r2SCAN+rVV10 gives HgCd2Se2S (space group Cmc2_1) an energy above hull of 29 meV/atom, a cohesive energy of 2.54 eV/atom, a density of 6.21 g/cm³ and a formation energy with spin-orbit coupling of -0.562 eV/atom.
r²SCAN predicts that Ba3MgTaNbO9 (space group P3m1) has an energy above hull of 0.0 meV/atom, a cohesive energy of 6.45 eV/atom, a density of 6.89 g/cm³ and a formation energy with spin-orbit coupling of -3.263 eV/atom.